adsorbed CH3I on the Al/Cu-terminated (001) facet of the η2 phase of CuAl (lattice parameters a > c > b) | rev-vdW-DF2 | zero-point energy change on adsorption 0.01 eV | net Bader charge on the adsorbate -0.10 e | work function change on adsorption (one adsorbate per 1.23 nm²) -0.53 eV | highest harmonic wavenumber of the adsorbate 3108 cm-1
adsorbed Al(iPr-amd)Cl2 on NiAl(100) with Al termination, iPr-amd: N,N'-diisopropylacetamidinate | rev-vdW-DF2 | zero-point energy change on adsorption -0.05 eV | net Bader charge on the adsorbate -2.94 e | work function change on adsorption (one adsorbate per 1.49 nm²) -0.31 eV | highest harmonic wavenumber of the adsorbate 3079 cm-1
HCHO on the Si/Ti-terminated (0001) surface of Ti5Si3 | rev-vdW-DF2 (remark: the program warned about an electronic state) | zero-point energy change on adsorption 0.08 eV | net Bader charge on the adsorbate -1.08 e | work function change on adsorption (one adsorbate per 1.44 nm²) -0.11 eV | highest harmonic wavenumber of the adsorbate 3059 cm-1
NO adsorbed on Al/Cu-terminated θ-CuAl2(101) | rev-vdW-DF2 | zero-point energy change on adsorption 0.04 eV | net Bader charge on the adsorbate -2.48 e | work function change on adsorption (one adsorbate per 1.41 nm²) 0.02 eV | highest harmonic wavenumber of the adsorbate 625 cm-1